Computed values

Q: What does r²SCAN+rVV10 give for a Cl atom (in Cl2HOTi; bonded to Ti; one of 2 alike) of the adsorbed product of the step O-TiCl3* + H2O → O-TiCl2(OH)* + HCl (earlier: TiCl4 binds at O-H and loses Cl as HCl) on hydroxyl-covered anatase TiO2(001) with a terminal OH density of 4.7 × 10¹⁴ cm⁻² (coverage 0.78 per nm²) (remark: the real surface's full reconstruction is left out; the product may have lower forms)?
A: The bond length Cl-Ti is 2.21 Å and the height above the adsorbate-free surface's top heavy atom is 2.0 Å.

Task: estimate the r²SCAN+rVV10 result for a Cl atom (bonded to Ti) of intact adsorbed TiCl4 on clean (010) face of orthorhombic NiSi (Pnma, shortest axis b) (coverage 0.89 per nm²) (remark: the thin slab distorts; the surface is metastable, as it has a lower form; may be in another magnetic state; at best metastable, as a reacted form is lower).
Answer: bond length Cl-Ti 2.20 Å and height above the adsorbate-free surface's top heavy atom 3.8 Å

Q: What does r²SCAN+rVV10 give for a Cl atom (bonded to Ti of the surface) of reacted MoO2Cl2 (split into ClMoO2 (on Si and Ti) and Cl (on Ti)) on bare C54-TiSi2(001) (coverage 0.64 per nm²) (remark: the thin slab distorts; the surface is metastable, as it has a lower form; other products may be lower)?
A: The bond length Cl-Ti (to the surface) is 2.28 Å and the height above the adsorbate-free surface's top heavy atom is 2.4 Å.

Q: What does r²SCAN+rVV10 give for a Cl atom (bonded to Ti of the surface; one of 2 alike) of the adsorbed product of the step MoO2Cl* → MoO2* + Cl* (earlier: MoO2Cl2 dissociates at its bond to Cl) on pristine TiN (100) facet (coverage 0.86 per nm²) (remark: the product may have lower forms)?
A: The bond length Cl-Ti (to the surface) is 2.30 Å and the height above the adsorbate-free surface's top heavy atom is 2.4 Å.